Relaxed structures from a DFT study of Ga on P's site at the In core of the 90° Shockley partial in InP (F-43m)

They can include metastable forms and reference structures, such as a clean host or a free molecule. Learned potentials proposed many of the starting structures, and made any amorphous part.

The defect in the dipole's cell (GaIn288P287, charge +2), relaxed in r2SCAN:
576
Lattice="20.4103 -20.5032 0.021 22.9027 20.5032 -0.0398 0 0 16.707" pbc="T T T"
P 21.24 -17.527 0.015
In 23.631 -16.657 0.026
P 16.288 -14.113 0.014
P 23.516 -14.098 0.012
In 18.705 -13.253 0.011
P 11.418 -10.696 0.026
In 8.989 -6.356 0.023
In 30.708 -6.412 0.015
P 37.713 -3.925 -0.002
P 8.965 -3.791 0.033
P 30.789 -3.849 0.001
In 4.003 -2.982 0.021
In 1.166 0.426 0.013
P 36.888 2.924 -0.006
P 7.943 3.041 -0.005
In 39.306 3.833 -0.023
P 31.875 6.347 0.038
P 17.395 6.394 -0.009
P 24.584 6.421 -0.014
In 34.304 7.226 -0.005
In 19.795 7.258 -0.015
In 27.01 7.268 -0.004
P 12.656 9.828 -0.017
P 19.834 9.813 -0.004
P 27.057 9.829 -0.007
In 15.053 10.65 0.026
In 22.233 10.685 -0.013
In 29.479 10.686 0.01
P 22.198 13.244 -0.016
P 29.473 13.254 -0.008
In 17.409 14.034 -0.007
In 24.605 14.102 -0.018
P 24.491 16.66 -0.032
In 19.662 17.492 -0.029
P 3.605 -0.44 0.087
In 8.573 0.534 0.096
In 31.859 3.77 0.109
P 15.019 13.193 0.083
In 33.196 -3.08 0.285
P 33.946 -0.613 0.901
P 36.019 -0.63 1.743
P 15.637 -0.42 1.912
P 12.789 -3.846 2.018
In 15.245 -2.967 2.039
P 30.042 -0.49 1.995
P 22.928 -0.434 2.019
In 18.08 0.417 1.998
In 40.889 0.438 2.046
In 25.371 0.452 1.97
In 11.392 0.665 1.979
P 18.443 2.961 2.05
P 25.684 2.996 2.049
In 13.768 3.944 2.049
In 9.046 7.339 2.034
P 17.643 -17.521 2.095
In 20.051 -16.658 2.103
P 19.92 -14.104 2.097
P 27.081 -14.033 2.081
In 15.033 -13.298 2.103
In 22.321 -13.243 2.098
P 15.042 -10.721 2.101
P 22.288 -10.686 2.086
P 29.444 -10.632 2.076
In 17.465 -9.852 2.091
In 31.858 -9.867 2.083
In 10.213 -9.798 2.119
In 24.68 -9.81 2.088
P 17.524 -7.283 2.082
P 24.72 -7.255 2.077
P 31.851 -7.336 2.087
P 10.238 -7.214 2.111
In 12.692 -6.402 2.073
In 19.947 -6.423 2.077
In 27.116 -6.399 2.079
P 20.097 -3.86 2.067
P 5.277 -3.804 2.115
P 27.224 -3.845 2.064
In 36.528 -3.141 2.101
In 22.519 -2.976 2.059
In 29.624 -3.03 2.085
In 7.707 -2.909 2.124
In 4.886 0.436 2.13
P 4.414 2.974 2.085
P 11.355 3.192 2.106
In 35.548 3.702 2.08
In 20.853 3.845 2.053
In 28.147 3.823 2.064
In 6.754 3.929 2.06
P 35.507 6.297 2.071
P 20.981 6.4 2.071
P 28.229 6.388 2.077
P 13.827 6.476 2.074
In 30.668 7.224 2.131
In 16.234 7.27 2.077
In 23.388 7.279 2.073
P 16.248 9.812 2.106
P 23.436 9.838 2.077
P 30.701 9.804 2.097
In 18.642 10.665 2.084
In 25.851 10.699 2.079
P 18.6 13.216 2.089
P 25.835 13.263 2.073
In 20.989 14.086 2.074
In 28.254 14.132 2.078
P 20.865 16.642 2.058
In 23.255 17.508 2.053
P 22.895 20.056 2.058
In 34.235 -6.526 2.218
P 7.383 -0.346 2.223
P 33.029 2.879 2.248
P 34.176 -3.992 2.408
In 32.35 0.414 2.642
In 28.819 0.431 4.029
In 37.108 0.418 3.994
P 16.441 -3.83 4.148
P 23.683 -3.842 4.149
In 11.624 -2.967 4.116
In 18.902 -2.997 4.15
In 26.087 -2.973 4.148
P 12.305 -0.464 4.069
P 19.293 -0.45 4.088
P 26.426 -0.428 4.113
P 39.594 -0.444 4.06
In 14.686 0.44 4.082
In 21.744 0.436 4.108
P 14.914 2.989 4.116
P 22.042 2.985 4.138
P 36.858 2.958 4.149
In 39.302 3.819 4.134
In 17.309 3.851 4.138
In 24.473 3.857 4.137
P 10.227 6.585 4.148
P 24.475 16.653 4.146
In 19.661 17.521 4.134
P 21.249 -17.53 4.189
In 23.641 -16.663 4.193
P 16.283 -14.127 4.185
P 23.512 -14.109 4.186
In 18.7 -13.263 4.182
In 25.893 -13.229 4.184
P 11.421 -10.707 4.2
P 18.681 -10.702 4.176
P 25.852 -10.681 4.176
In 13.844 -9.828 4.19
In 21.091 -9.839 4.173
In 28.241 -9.837 4.169
P 13.884 -7.25 4.186
P 21.142 -7.278 4.163
P 28.247 -7.301 4.168
In 30.663 -6.576 4.181
In 16.319 -6.404 4.162
In 23.543 -6.399 4.162
In 9.037 -6.278 4.197
P 30.644 -4.056 4.159
P 37.722 -3.902 4.201
P 9.068 -3.666 4.209
In 3.978 -2.987 4.188
P 3.633 -0.436 4.187
In 1.202 0.427 4.161
P 29.342 2.948 4.176
P 7.855 3.116 4.179
In 10.185 4.074 4.183
P 31.872 6.339 4.243
P 17.4 6.4 4.165
P 24.595 6.417 4.154
In 34.307 7.21 4.167
In 12.643 7.324 4.154
In 19.801 7.259 4.159
In 27.021 7.275 4.16
P 19.832 9.811 4.169
P 27.075 9.843 4.163
P 12.644 9.855 4.167
In 15.057 10.631 4.201
In 22.231 10.683 4.165
In 29.5 10.716 4.176
P 22.194 13.239 4.161
P 29.514 13.299 4.164
In 17.409 14.048 4.183
In 24.598 14.096 4.157
In 31.844 3.762 4.332
P 15.038 13.165 4.259
In 8.351 0.602 4.428
In 32.932 -3.116 4.486
P 32.251 -0.629 5.124
In 10.824 0.686 5.751
P 30.169 -0.622 5.94
P 36.141 -0.505 6.139
In 40.854 0.42 6.15
P 17.536 -7.271 6.245
In 19.957 -6.418 6.249
P 20.106 -3.855 6.231
P 27.188 -3.875 6.249
In 29.586 -3.115 6.231
In 22.527 -2.973 6.238
P 15.753 -0.475 6.205
P 22.896 -0.428 6.215
In 18.218 0.424 6.208
In 25.319 0.466 6.221
P 18.459 2.976 6.235
P 25.66 3.007 6.237
P 11.393 3.127 6.202
In 20.877 3.849 6.233
In 13.77 3.924 6.159
In 28.109 3.853 6.235
P 20.986 6.404 6.247
P 13.828 6.457 6.23
In 16.23 7.271 6.25
In 23.396 7.271 6.244
In 9.031 7.35 6.248
P 25.815 13.24 6.246
In 20.99 14.095 6.246
In 28.231 14.093 6.246
P 20.859 16.653 6.227
In 23.25 17.518 6.231
P 22.895 20.068 6.197
P 17.616 -17.534 6.265
In 20.031 -16.673 6.272
P 19.908 -14.116 6.273
P 27.073 -14.046 6.291
In 15.08 -13.259 6.278
In 22.31 -13.254 6.272
P 15.066 -10.695 6.271
P 22.279 -10.695 6.264
P 29.439 -10.622 6.269
In 31.854 -9.854 6.284
In 10.218 -9.798 6.286
In 17.485 -9.836 6.262
In 24.67 -9.817 6.259
P 24.708 -7.264 6.254
P 31.851 -7.319 6.293
P 10.235 -7.207 6.286
In 12.676 -6.356 6.277
In 27.105 -6.425 6.256
P 5.223 -3.853 6.275
P 12.74 -3.759 6.297
In 36.523 -3.051 6.274
In 7.634 -2.959 6.276
In 15.246 -3.026 6.267
In 4.676 0.427 6.338
P 4.381 2.979 6.281
In 35.644 3.826 6.281
In 6.732 3.911 6.285
P 28.219 6.411 6.257
P 35.559 6.385 6.257
In 30.655 7.253 6.306
P 16.246 9.811 6.289
P 23.433 9.828 6.252
P 30.698 9.827 6.272
In 18.643 10.657 6.257
In 25.847 10.68 6.252
P 18.608 13.205 6.262
In 34.246 -6.518 6.362
P 7.066 -0.452 6.377
P 33.218 2.932 6.43
P 34.202 -3.977 6.481
In 33.856 0.46 6.818
P 10.794 -0.386 8.153
P 26.611 -0.417 8.24
In 29.11 0.441 8.18
In 37.386 0.392 8.172
In 28.259 -9.769 8.348
P 13.902 -7.267 8.337
P 21.144 -7.269 8.342
P 28.3 -7.224 8.349
In 16.341 -6.437 8.342
In 23.548 -6.393 8.342
P 16.487 -3.869 8.329
P 23.693 -3.83 8.329
In 18.935 -3.009 8.327
In 11.312 -2.939 8.311
In 26.098 -2.946 8.33
P 19.336 -0.463 8.309
P 39.782 -0.457 8.29
In 21.752 0.441 8.311
In 15.075 0.677 8.296
P 36.889 2.921 8.348
P 7.926 2.991 8.347
P 22.049 2.989 8.326
P 29.374 2.979 8.303
P 14.897 3.149 8.317
In 39.308 3.826 8.331
In 17.355 3.903 8.326
In 24.473 3.87 8.328
In 10.239 3.977 8.283
P 17.411 6.437 8.343
P 24.588 6.423 8.339
P 10.236 6.504 8.317
In 34.305 7.226 8.349
In 12.644 7.281 8.322
In 19.819 7.277 8.338
In 27.014 7.266 8.349
P 12.651 9.813 8.336
P 19.836 9.825 8.35
P 27.056 9.827 8.347
In 22.236 10.689 8.34
P 22.193 13.246 8.337
P 29.458 13.247 8.345
In 17.407 14.031 8.346
In 24.6 14.097 8.335
P 24.477 16.654 8.322
In 19.663 17.491 8.325
P 21.224 -17.531 8.368
In 23.609 -16.655 8.379
P 16.292 -14.122 8.367
P 23.506 -14.097 8.365
In 18.708 -13.257 8.365
In 25.875 -13.18 8.357
P 11.418 -10.693 8.38
P 18.683 -10.694 8.354
P 25.868 -10.634 8.351
In 13.847 -9.841 8.358
In 21.093 -9.833 8.353
In 8.971 -6.379 8.376
In 30.707 -6.411 8.368
P 37.713 -3.927 8.352
P 8.888 -3.807 8.382
P 30.789 -3.848 8.354
In 3.985 -2.991 8.373
P 3.567 -0.45 8.442
In 1.136 0.421 8.369
In 8.266 0.428 8.427
P 31.876 6.349 8.392
In 15.048 10.644 8.379
In 29.478 10.679 8.364
P 15.017 13.187 8.436
In 31.859 3.771 8.462
In 33.197 -3.081 8.638
P 33.947 -0.613 9.255
P 36.021 -0.631 10.097
P 12.74 -3.78 10.323
P 30.04 -0.489 10.349
In 25.369 0.454 10.332
In 11.504 0.679 10.289
P 27.071 -14.041 10.427
P 15.048 -10.729 10.442
P 22.288 -10.686 10.442
P 29.438 -10.625 10.426
In 17.47 -9.855 10.444
In 31.856 -9.87 10.435
In 24.679 -9.808 10.442
P 17.53 -7.284 10.438
P 24.72 -7.253 10.431
P 31.85 -7.338 10.438
In 12.674 -6.37 10.397
In 19.952 -6.423 10.431
In 27.115 -6.396 10.434
P 20.104 -3.857 10.424
P 27.224 -3.842 10.418
In 15.239 -3.017 10.384
In 22.526 -2.972 10.415
In 29.624 -3.029 10.438
P 15.764 -0.466 10.398
P 22.922 -0.427 10.392
In 18.22 0.427 10.405
In 40.891 0.435 10.409
P 4.392 2.973 10.436
P 18.462 2.978 10.414
P 25.684 2.998 10.407
P 11.358 3.17 10.421
In 35.549 3.7 10.433
In 28.147 3.824 10.42
In 6.734 3.92 10.404
In 20.877 3.855 10.414
P 35.508 6.296 10.424
P 20.988 6.408 10.427
P 28.23 6.389 10.432
P 13.823 6.473 10.426
In 9.028 7.349 10.385
In 16.234 7.272 10.442
In 23.395 7.281 10.428
P 23.436 9.838 10.431
In 18.64 10.665 10.441
In 25.85 10.695 10.434
P 18.599 13.216 10.444
P 25.826 13.257 10.428
In 20.988 14.086 10.43
In 28.243 14.118 10.438
P 20.864 16.642 10.415
In 23.254 17.508 10.414
P 22.899 20.057 10.432
P 17.642 -17.524 10.452
In 20.049 -16.66 10.463
P 19.919 -14.106 10.454
In 15.036 -13.305 10.452
In 22.319 -13.244 10.456
In 10.214 -9.797 10.474
P 10.23 -7.207 10.464
P 5.248 -3.821 10.472
In 36.529 -3.143 10.455
In 7.667 -2.931 10.509
In 4.814 0.432 10.501
In 13.77 3.947 10.469
In 30.669 7.225 10.486
P 16.245 9.812 10.461
P 30.701 9.807 10.453
In 34.235 -6.528 10.572
P 7.282 -0.381 10.62
P 33.029 2.879 10.601
P 34.177 -3.994 10.761
In 32.349 0.414 10.994
P 12.366 -0.497 12.298
In 37.109 0.419 12.348
P 39.594 -0.444 12.42
In 28.818 0.431 12.384
P 21.251 -17.53 12.549
P 16.283 -14.127 12.538
P 23.513 -14.11 12.543
In 18.7 -13.263 12.539
In 25.893 -13.23 12.536
P 18.681 -10.702 12.531
P 25.852 -10.682 12.527
In 13.845 -9.831 12.521
In 21.091 -9.839 12.529
In 28.24 -9.836 12.524
P 13.885 -7.255 12.492
P 21.142 -7.278 12.519
P 28.247 -7.3 12.521
In 30.664 -6.576 12.534
In 16.318 -6.403 12.514
In 23.544 -6.399 12.518
P 30.645 -4.056 12.511
P 16.44 -3.827 12.5
P 23.683 -3.842 12.506
In 11.628 -2.995 12.499
In 18.901 -2.995 12.501
In 26.087 -2.973 12.505
P 19.282 -0.446 12.532
P 26.425 -0.428 12.472
In 1.213 0.427 12.54
In 21.737 0.437 12.493
In 14.711 0.457 12.531
P 29.342 2.948 12.531
P 14.916 3.001 12.507
P 22.041 2.985 12.505
P 36.859 2.959 12.504
P 7.845 3.121 12.516
In 39.302 3.819 12.491
In 17.314 3.856 12.512
In 24.472 3.857 12.497
In 10.174 4.075 12.529
P 17.402 6.404 12.524
P 24.595 6.417 12.511
P 10.228 6.587 12.478
In 34.307 7.21 12.519
In 12.644 7.327 12.514
In 19.803 7.262 12.516
In 27.021 7.275 12.516
P 19.834 9.813 12.524
P 27.075 9.844 12.518
P 12.645 9.857 12.518
In 22.232 10.684 12.52
In 29.5 10.717 12.533
P 22.196 13.241 12.517
P 29.515 13.301 12.52
In 17.41 14.048 12.539
In 24.6 14.099 12.516
P 24.479 16.655 12.505
In 19.661 17.521 12.491
In 23.644 -16.665 12.559
P 11.421 -10.707 12.552
In 9.037 -6.277 12.562
P 37.723 -3.902 12.556
P 9.068 -3.663 12.57
In 3.983 -2.985 12.56
P 3.648 -0.433 12.596
P 31.871 6.339 12.598
In 15.058 10.631 12.559
P 15.039 13.165 12.613
In 8.39 0.612 12.736
In 31.844 3.762 12.685
In 32.933 -3.116 12.839
P 32.251 -0.629 13.475
In 10.868 0.67 14.01
P 30.169 -0.624 14.293
P 36.138 -0.504 14.492
In 40.856 0.424 14.509
P 11.388 3.141 14.518
P 17.62 -17.53 14.622
In 20.036 -16.672 14.631
P 19.91 -14.115 14.629
P 27.083 -14.034 14.64
In 15.077 -13.253 14.628
In 22.313 -13.254 14.629
P 15.06 -10.689 14.615
P 22.28 -10.696 14.619
P 29.445 -10.624 14.618
In 31.857 -9.851 14.637
In 10.215 -9.8 14.64
In 17.479 -9.833 14.615
In 24.672 -9.82 14.614
P 17.529 -7.268 14.599
P 24.708 -7.268 14.608
P 31.852 -7.315 14.645
P 10.242 -7.215 14.639
In 12.696 -6.399 14.603
In 19.951 -6.417 14.602
In 27.106 -6.428 14.612
P 20.097 -3.856 14.587
P 27.189 -3.878 14.604
P 5.262 -3.827 14.635
P 12.783 -3.842 14.621
In 29.586 -3.117 14.585
In 15.238 -2.983 14.609
In 22.519 -2.977 14.593
In 36.523 -3.05 14.628
P 22.896 -0.432 14.586
In 18.074 0.418 14.631
In 25.318 0.464 14.581
P 4.405 2.976 14.636
P 18.439 2.962 14.603
P 25.659 3.005 14.594
In 20.855 3.841 14.596
In 35.643 3.827 14.634
In 6.748 3.926 14.635
In 13.768 3.933 14.582
In 28.108 3.852 14.59
P 20.981 6.398 14.603
P 28.217 6.41 14.612
P 35.558 6.385 14.61
P 13.832 6.468 14.583
In 9.047 7.346 14.597
In 16.233 7.271 14.616
In 23.39 7.271 14.6
P 16.25 9.812 14.645
P 23.436 9.829 14.606
P 30.696 9.824 14.627
In 18.646 10.658 14.614
In 25.85 10.687 14.607
P 18.611 13.206 14.617
P 25.828 13.25 14.601
In 20.992 14.097 14.602
In 28.246 14.114 14.607
P 20.863 16.654 14.582
In 23.254 17.52 14.59
P 22.896 20.07 14.565
In 34.247 -6.516 14.716
In 7.683 -2.918 14.67
P 15.616 -0.428 14.706
In 4.785 0.429 14.722
In 30.653 7.251 14.661
P 34.201 -3.976 14.834
P 7.211 -0.392 14.801
P 33.217 2.933 14.784
In 33.854 0.46 15.171
Ga 11.419 -0.401 16.333
In 29.114 0.439 16.533
In 37.382 0.395 16.525
P 39.775 -0.457 16.641
P 26.618 -0.422 16.592
In 10.274 3.983 16.644
In 25.887 -13.182 16.713
P 18.678 -10.691 16.707
P 25.873 -10.635 16.705
In 13.849 -9.845 16.713
In 21.09 -9.832 16.706
In 28.267 -9.778 16.703
P 13.902 -7.279 16.694
P 21.139 -7.27 16.694
P 28.303 -7.231 16.703
In 16.33 -6.422 16.695
In 23.545 -6.397 16.695
P 16.47 -3.862 16.68
P 23.691 -3.835 16.682
In 18.911 -3.01 16.68
In 11.447 -2.947 16.69
In 26.096 -2.95 16.684
P 19.304 -0.467 16.667
In 21.718 0.438 16.665
In 14.143 0.515 16.659
P 14.857 3.008 16.671
P 22.04 2.983 16.68
P 29.375 2.977 16.656
In 17.265 3.841 16.683
In 24.464 3.868 16.682
P 10.256 6.515 16.667
In 12.659 7.297 16.679
